HSE06 on r²SCAN geometries run on amorphous Ga-Zn oxide (Ga:Zn = 2:1), Zn atom (bonded to 4 O; 3.37 Å from the defect) at an O vacancy (charge +2; the missing O was bonded to 3 Ga; nearest metals Ga at 2.2 Å, Ga at 2.2 Å, Ga at 2.8 Å, Ga at 3.3 Å and Zn at 3.4 Å) (remark: such values missed their lab check; a learned potential made the glass; includes a lasting rearrangement of the glass) finished: quadrupole coupling C_Q of ⁶⁷Zn = -14.9 MHz
PBEsol (partly with r²SCAN force constants) + T-matrix and Boltzmann transport run on zinc-blende gallium monoarsenide (F-43m, #216), W substituting for Ga, 1 × 10^20 defects per cm^3, each with charge +1 and 2 unpaired electrons, no phonon scattering by free carriers (remark: the same calculation in r2SCAN missed its lab check on dopants that give free carriers; the defect's scattering is probably a little low; leaves out scattering by the defect's spin or reorientation) finished: lattice thermal conductivity at 300 K (free paths limited by boundaries to 20 nm) = 4.74 W/(m K), lattice thermal conductivity at 300 K (free paths limited by boundaries to 100 nm) = 8.82 W/(m K), lattice thermal conductivity at 300 K (free paths limited by boundaries to 1000 nm) = 14.7 W/(m K)
DFT-PBEsol run on wurtzite-structure Al0.67Sc0.33N with 2.08% of its cation sites occupied by Y, cell and ions relaxed to zero stress, one Al31Sc16YN48 SQS cell, single ferroelectric domain (remark: not checked against measurements) finished: elastic constant C11 = 289 GPa, elastic constant C12 = 147 GPa, elastic constant C13 = 133 GPa, elastic constant C33 = 180 GPa, elastic constant C44 = 96 GPa
LAK on r²SCAN geometries run on low-density amorphous InGaZnO4 (4.75 g/cm³), O atom (bonded to 2 In, 1 Ga and 1 Zn; 3.48 Å from the defect) at interstitial H (charge -1; as H on metal; nearest metals In at 1.9 Å, In at 1.9 Å, Ga at 3.2 Å, Ga at 3.2 Å and Zn at 3.3 Å) (remark: such values missed their lab check; a learned potential made the glass; usually not the lowest form at this charge; includes a lasting rearrangement of the glass) finished: quadrupole coupling C_Q of ¹⁷O = -2.08 MHz
PBE0-D3(BJ)//ωB97X-D3(BJ) run on gaseous Mo(CO)6, name: hexacarbonylmolybdenum finished: vertical ionization energy = 8.68 eV, adiabatic ionization energy = 8.42 eV
RPBE run on (311) twin boundary in C54-structured TiSi2, cell setting with a < b < c (remark: not checked against measurements) finished: grain boundary energy = 1.145 J/m²
RPBE//rev-vdW-DF2 run on CH3NC(CH3)O* → CH3C(O)NCH2* + H* on Ni(111) finished: activation barrier from the adsorbed reactant = 1.00 eV
r²SCAN+rVV10 run on clean m-HfO2(-111), C atom (bonded to H and 2 C, and to Hf of the surface) of intact adsorbed acetylacetone (enol), coverage 0.76 × 10¹⁴ cm⁻² (remark: at best metastable, as a reacted form is lower) finished: bond length C-H = 1.09 Å, shortest bond length C-C = 1.39 Å, longest bond length C-C = 1.53 Å, bond length C-Hf (to the surface) = 2.72 Å, height above the adsorbate-free surface's top heavy atom = 1.1 Å
ωB97M-V//ωB97X-D3(BJ) run on gas-phase dissociation InMe(iBu)⁺ → InMe⁺ + iBu (remark: not checked against measurements) finished: dissociation energy at 0 K = 2.84 eV
rev-vdW-DF2//r²SCAN+rVV10 run on amorphous Ta2O5 with 4.7 OH per nm², reaction O-H* + Ru(EtCp)2 → O-Ru(EtCp)* + EtCpH (Ru(EtCp)2 = bis(ethylcyclopentadienyl)ruthenium) at a full inhibitor layer of (dimethylamino)trimethylsilane (bound by SiMe3(NMe2) + H* → SiC3H9* + C2H7N; 3.9 per nm²), less one molecule per cell,, 1.27 nm² cell (remark: not checked against measurements; crowded by its periodic images; one patch of a glass that a learned potential made; the slab has a lower form) finished: activation barrier (from the adsorbed state) = 2.63 eV
DFT-PBEsol run on H-terminated diamond(111) (one H per surface C atom), band of the C-H stretch of CH bonded to three C (mixed with the motion of the slab's own bonds; 16 modes per cell), slab model with a cell area of 0.9 nm² finished: harmonic wavenumber (intensity-weighted mean) = 2877 cm-1
optB88-vdW//rev-vdW-DF2 run on CH2 adsorbed on Ir(111) precovered with 13.6 F per nm², 1.03 nm² cell (remark: the same calculation in rev-vdW-DF2 missed its lab check on clean surfaces) finished: formation energy (against CH4(g) and H2(g)) = 0.55 eV
ωB97M-V//ωB97X-D3(BJ) run on the gas-phase dissociative ionization e⁻ + Ru(CO)2(N2) → Ru(CO)2⁺ + N2 + 2 e⁻ (remark: not checked against measurements; unsure, as CCSD(T) disagrees) finished: thermochemical threshold energy at 0 K = 7.98 eV
DFT-PBEsol run on rutile TiO2 with 2 Al for Ti and 1 O vacancy in 16 formula units, lowest arrangement found, (001) film at 0% biaxial strain, space group Cm, the ideal rutile cell's axes a ≤ b, single domain at 0 K and fixed strain (remark: the same calculation in r2SCAN+rVV10 missed its lab check; functionals disagree on whether it's polar; seems to include a switch that may be irreversible; the cell is polar, so this may be a frozen ferroelectric's response; r2SCAN+rVV10 missed a lab check of how strain shifts anatase's soft mode; undoped rutile TiO2 comes out much too soft) finished: polarization induced by 1 MV/cm (normal to the film, in the softer sense) = 35.93 μC/cm², energy density stored at 1 MV/cm (normal to the film, in the softer sense) = 5.12 J/cm³
ωB97M-V//ωB97X-D3(BJ) run on gas-phase dissociative electron attachment e⁻ + Mo(CO)5(PMe3) → Mo(CO)4(PMe3)⁻ + CO (remark: not checked against measurements) finished: thermochemical threshold energy at 0 K = 0.37 eV
RPBE run on the Cu adatom on Al-terminated θ-CuAl2(001), ideal cut, lowest-energy termination (remark: the same calculation in r2SCAN missed its lab check on pure metals' adatoms) finished: migration barrier = 0.43 eV, activation energy of diffusion, formation plus migration (stoichiometric crystal at 300 °C) = 0.89 eV
RPBE on r²SCAN+rVV10 geometries run on single Ga atom on freestanding GaSe monolayer with one Se vacancy in the top Se layer (remark: not checked against measurements; may not be converged) finished: barrier to pass through the sheet from its deepest site = 2.17 eV
DFT-r2SCAN run on amorphous In-Ga-Zn oxide (In:Ga:Zn = 1:1:2), O atom (bonded to 2 Ga and 2 Zn at 1.94 to 2.09 Å), defect-free, quenched sample 6 (remark: such values missed their lab check; a learned potential made the glass) finished: quadrupole coupling C_Q of ¹⁷O = -1.61 MHz, field-gradient asymmetry η = 0.30
ωB97M-V//ωB97X-D3(BJ) run on gas-phase dissociation pyrazine⁻ → C4H3N2⁻ (SMILES [c]1cnccn1) + H (remark: not checked against measurements; more diffuse functions might bind the anion more; the ion is at best metastable) finished: dissociation energy at 0 K = 3.33 eV
ωB97M-V/SMD//B3LYP-D4 run on the aqueous cleavage of the Zn-O bond of Zn(OH)(H2O)2-OSn(OH)3 (a cluster model of an oxide of In, Ga, Zn or Sn, such as IGZO or ITO) by HF with H3O⁺, 3 further explicit waters, etchant at 1 mol/L, its parts already together, a path on which the metal first binds the new group (remark: this method missed its lab check; the metal has fewer neighbors than in many solids, so may react far more easily than its film; the metal may hold too few waters; ωB97M-V's barriers on metals are below measured ones; forms with a further bridge, which can be much lower, were left out) finished: gas-phase electronic part of the Gibbs energy barrier at 25 °C = 69.0 kJ/mol, continuum solvation part of the Gibbs energy barrier at 25 °C = -37.5 kJ/mol, zero-point part of the Gibbs energy barrier at 25 °C = -9.6 kJ/mol, thermal enthalpy part of the Gibbs energy barrier at 25 °C = 2.1 kJ/mol, entropic (-TΔS) part of the Gibbs energy barrier at 25 °C = -6.0 kJ/mol
DD-PBE0 run on intact N2 molecule in the interstitial space of amorphous In–Ga–Zn oxide (In/Ga/Zn = 2/1/2), E_F = E_C, N2 gas reference (remark: a learned potential made the glass; not checked against measurements; without dispersion) finished: standard deviation over sites beside voids of the formation energy (charge 0) = 0.49 eV
DFT-r2SCAN run on cubic ruthenium monoaluminide (RuAl) (Pm-3m, #221), sheared along [100] on (001), cell otherwise free to relax finished: volume change (at 1.4% shear strain) = 0.0 %, volume change (at 3.5% shear strain) = 0.1 %, volume change (at 7% shear strain) = 0.3 %, volume change (at 10.5% shear strain) = 0.7 %, volume change (at 14% shear strain) = 1.3 %
r²SCAN-D4/SMD//B3LYP-D4 with no outer waters run on [Co(H2O)6]²⁺ + CN⁻ = [Co(CN)(H2O)5]⁺ + H2O (aqueous), ligand, in any protonation state: cyanide (remark: the same calculation in ωB97M-V/SMD missed its lab check; the method's mean absolute error on like measurements is 8.8 log units) finished: log10 of the binding constant at 25 °C = 11.8
r²SCAN on r²SCAN+rVV10 geometries run on dried amorphous SiO2, with strained, exposed Si and 1.4 free OH per nm², N atom (bonded to 2 N) of intact adsorbed benzotriazole, coverage 0.69 per nm² (remark: one small patch, and a learned potential made the glass; the surface is metastable, as it has a lower form; less sure, as electrons probably drifted into a level that the hole pulls down) finished: Bader charge of N (with the core hole, counting its charge) = -0.33 e, adsorbate's gain of Bader electrons with the core hole (which overstates the charge transfer) = 0.17